First-principles data

crystal, system, functional, remark, Bader charge of Ga (ground state) [e], change in the Bader charge of Ga (from the perfect crystal) [e]
wurtzite GaN, "vacancy–Cd defect pair (VN–CdGa), charge 0, atom: Ga with 3 N at 1.93 to 1.94 Å, 2.0 Å from the defect", DFT-r2SCAN, the vacancy's electrons may be shared out unevenly, 1.30, -0.31